First-principles data

According to HSE06 hybrid DFT, a P vacancy near the interface of Al₂O₃ on InP(001) with In surface termination (interface 1 (Al₂O₃ on the upper cation-terminated (001) face of InP), 2.0 Å into InP, bonded to 4 In) (remark: one site in one model; includes a wider rearrangement of the stack; a charge may be bound only by the small cell; this method missed its lab check) has a thermodynamic charge-state transition energy (+1/0) from the valence band top of InP of 1.20 eV, a (+1/0) charge transition level below the CBM of InP of 0.12 eV, an ε(+1/0) − E_VBM, a-Al₂O₃ of 2.93 eV and a (+1/0) charge transition level below the CBM of amorphous Al₂O₃ of 2.50 eV.
At the rev-vdW-DF2//r2SCAN+rVV10 level, the reaction O(surface) + Cl2(g) → 2 Cl(surface) + 1/2 O2(g) on TiO₂-terminated (001) face of tetragonal SrTiO₃, bare to begin with, after each of 7.4 O per nm² is replaced by 2 Cl (cell area 1.21 nm²) (remark: not checked against measurements; a rebuilt layer, which a real surface needn't reach) shows a mean energy of reaction for building up this coverage from zero of -0.39 eV.
At the HSE06 on r2SCAN geometries level, an extra Ag atom in organosilicate glass (SiCOH) with one methyl group to each Si (cell average, taking the minimum-energy configuration from each cell) (remark: not checked against measurements; the glass is a bond-switching model) shows a (+/0) charge transition level above the VBM of 3.90 eV and a (0/-) charge transition level above the VBM of 5.07 eV.
According to harmonic transition-state theory on rev-vdW-DF2, the reaction Ni(EtCp)2* → Ni(cyclo[C(CHCH3)CHCHCHCH])(EtCp)* + H* on Ni/Si-terminated NiSi(111) precovered with 7.8 Ni per nm² (A = 1.54 nm²) (remark: this method missed its lab check on clean surfaces' barriers; may be too fast, as any rise to the separated fragments isn't counted) has a log10 of the reactive sticking probability at 300 °C of 0.0.
According to optB88-vdW on rev-vdW-DF2 geometries, an ordered monolayer of the thiol C12H26S (R-SH → RS* + ½ H2, R = dodecyl) on bare ZrN(100) (4.77 molecules per nm², 1 per cell) (remark: not checked against measurements; noisy by about 0.05 eV) has a WF of the uncoated surface of 2.71 eV.
According to HSE06 on r2SCAN geometries, Si-doped InAlP₂ (P-4m2, 1.4×10²¹ cm⁻³, 12.5% of Al sites substituted) (neutral dopants arranged periodically in an ordered alloy, fixed undoped r2SCAN cell, without spin-orbit interaction) (remark: not checked against measurements) has a doping-induced valence band edge shift (aligned at the host cores) of -0.052 eV, a Bloch character retained by the valence band edge of 99 %, a silicon character of the valence band edge of 0.7 %, a change in CBM energy due to doping, with the host atom cores as reference of -0.116 eV, an unfolded weight at the conduction band edge E_c of 97 % and a proportion of the CBM wavefunction residing on Si of 5.1 %.
At the rev-vdW-DF2 level, SiH₃N(CH₃)₂(ads) → N(CH₃)₂(ads) + SiH₃(ads) on Si-terminated MoSi₂(112) (tetragonal phase) precovered with 1.8×10¹⁴ C₆H₆ per cm² (A = 1.65 nm²) (remark: the barrier may be too high, as the path starts above the reactants' lowest state; the surface itself rearranges) shows a stretched N-Si bond length in the TS geometry (bond breaking) of 2.35 angstrom, a ν‡ (magnitude of the imaginary frequency, fixed slab) of 187 cm^-1, a total net Bader charge of the adsorbed species in the TS geometry of -0.49 e and a ΔE_ZPE‡ for the forward reaction of -0.08 eV.
According to r2SCAN with HSE06 band edges, the Er_{Ti} defect in tetragonal PbTiO₃ in P4mm (chemical potentials referenced to the elemental phases) (remark: the guest's 4f shell is frozen; not checked against measurements) has a ΔH_f (E_F = E_VBM + E_g/2) of 0.38 eV and a favoured charge state with the Fermi energy at the middle of the band gap of -1 e.
According to rev-vdW-DF2, an ordered monolayer of the thiol C4H10S (R-SH → RS* + ½ H2, R = butyl) on Ti(0001) (clean surface) (molecular coverage 4.49 nm⁻², 1 per periodic cell) (remark: r2SCAN+rVV10's magnetism here may be an artefact; without spin, though the layer may be magnetic) has a number of gauche defects in the tails of 0 per cell, an avg. no. of bonds to substrate of 3 per molecule and an average S(molecule)–Ti(surface) bond distance of 2.41 angstrom.
According to r2SCAN on HSE06 geometries, the (V_{O} + As_{Ge}) complex in rutile GeO₂ (charge 0, spin 1/2, about Cs symmetry, nucleus: O with 3 Ge at 1.86 to 1.96 Å, 1.96 Å from the atom with the most spin, mean of 2 alike) (remark: this charge is never the stable one) has a ¹⁷O nuclear quadrupole coupling e²Qq/h of 7.67 MHz and a Voronoi atomic spin population ρ of 0.060 electrons.
According to r2SCAN meta-GGA, ZrO₂ + 9.38 at.% Y + 9.38 at.% V (cation basis), orthorhombic Pbca, antipolar (no applied stress, one SQS realization with cell contents Zr₂₆Y₃V₃O₆₄) (remark: not checked against measurements; the polar phase is strongly distorted) has an energy relative to the polar o-phase (Pca2_1) of 37.0 meV per formula unit.
At the transition-state theory with Eckart tunneling on PBE0-D3(BJ)//ωB97X-D3(BJ) level, the gas-phase protolysis MoH2Cp2 + HN(CH3)2 → MoH(N(CH3)2)Cp2 + H2 (remark: the same calculation in ωB97M-V missed its lab check on rates) shows a common logarithm of the high-pressure limiting rate coefficient in cm³ molecule⁻¹ s⁻¹ at 100 °C of -53.3, a common logarithm of the high-pressure limiting rate coefficient in cm³ molecule⁻¹ s⁻¹ at 200 °C of -45.2, a common logarithm of the high-pressure limiting rate coefficient in cm³ molecule⁻¹ s⁻¹ at 300 °C of -39.8 and a common logarithm of the high-pressure limiting rate coefficient in cm³ molecule⁻¹ s⁻¹ at 400 °C of -36.0.
At the r2SCAN meta-GGA level, an O atom (bonded to 4 In; 2.70 Å from the defect) at an O vacancy (charge 0; the missing O was bonded to 4 In; nearest metals In at 1.8 Å, In at 2.1 Å, In at 2.2 Å, In at 2.8 Å and In at 3.5 Å) in amorphous In-Ga-Zn oxide (In:Ga:Zn = 4:1:1) (remark: such values missed their lab check; a learned potential made the glass; includes a lasting rearrangement of the glass) shows an electric quadrupole coupling constant C_Q of the O-17 nucleus of -1.99 MHz and an electric field gradient asymmetry parameter of 0.85.
According to optB86b-vdW, monolayer InTe isostructural with GaSe, on a monolayer of polar Ga₂Se₃ isostructural with α-In₂Se₃ (√3×√3 on 2×2 cells, rotated by 30°, the polar layer strained to fit, the polar layer's dipole away from GaSe-type InTe, which lies on its sixfold side) (remark: not checked against measurements) has a V(top vacuum) − V(bottom vacuum) of -1.020 V.
At the rev-vdW-DF2 level, C6H5NH2 adsorbed on bare Re(0001) (adsorbed as the whole molecule, 0.95 per square nanometre) (remark: the same calculation in r2SCAN+rVV10 missed its lab check) shows an E_ad (negative values indicate attraction to the surface) of -2.66 eV.
According to DFT (PBEsol), a single Cu adatom at an A step (with a square microfacet) of Os(0001) (remark: the same calculation in r2SCAN+rVV10 missed its lab check on metal adatoms) has an atomic adsorption energy at the ascending step edge, relative to the free atom (negative if bound) of -4.643 eV.